Computed values

## Cu₂SiS₃ in Cmc2₁, no. 36
HSE06 results
formation energy: -0.58 eV per atom

## NaSc₄Se₅ in R3̄m, no. 166
r²SCAN+rVV10 results
formation energy: -1.84 eV per atom

## Y₂Au in Pnma, no. 62
r²SCAN results
formation energy: -0.71 eV per atom

## K₂LiVCl₆ in Fm3̄m, no. 225
r²SCAN+rVV10 results
formation energy: -2.05 eV per atom

## ThSi in Fm3̄m, no. 225
r²SCAN results
formation energy: -0.71 eV per atom
experiment: ThSi (orthorhombic, Pnma): formation enthalpy = -128 kJ/mol (298 K)

## SrTe3 in P-421m
r²SCAN+rVV10 results
formation energy: -0.95 eV per atom

## Pb₅Ti₆O₁₅(SeO₃)₂ in R3̄m, no. 166
r²SCAN results
formation energy: -2.25 eV per atom

## Ra2SrCa in F-43m
GGA-PBEsol results
formation energy: 0.05 eV per atom

## B1 NaF
r²SCAN results
formation energy: -2.95 eV per atom
experiment: formation enthalpy = -574 kJ/mol (298 K)

## CaZnF₄ in I4₁/a, no. 88
r²SCAN results
formation energy: -3.40 eV per atom

## KSnSb in R3m, no. 160
r²SCAN+rVV10 results
formation energy: -0.42 eV per atom

## WH in P6₃/mmc, no. 194
r²SCAN results
formation energy: 0.19 eV per atom

## RbFeSe2 in Immm
r²SCAN+rVV10 results
formation energy: -0.92 eV per atom

## KAg₃S₂ in Fd3̄m, no. 227
r²SCAN results
formation energy: -0.49 eV per atom

## Tl₄Al₃Ge₃O₁₂Cl in P6₃, no. 173
r²SCAN results
formation energy: -2.01 eV per atom

## Ag₃TeI in Pmmn, no. 59
r²SCAN+rVV10 results
formation energy: -0.09 eV per atom

## PdAsS in P2₁3, no. 198
r²SCAN results
formation energy: -0.41 eV per atom

## ZrNbTe₂ in P6̄m2, no. 187
r²SCAN+rVV10 results
formation energy: -0.62 eV per atom

## K₃AgSe₂ in R3̄c, no. 167
r²SCAN+rVV10 results
formation energy: -1.04 eV per atom

## CsCdF₃ in P6₃/mmc, no. 194
r²SCAN results
formation energy: -2.56 eV per atom

## W2TcAsSe5 in Cm
optB86b-vdW results
formation energy: -0.45 eV per atom

## SrCa2PN in Cc
r²SCAN results
formation energy: -1.16 eV per atom

## Ag₃O₂ in Immm, no. 71
GGA-PBEsol results
formation energy: -0.02 eV per atom

## NaLa2TaO6 in P21/c
r²SCAN results
formation energy: -3.35 eV per atom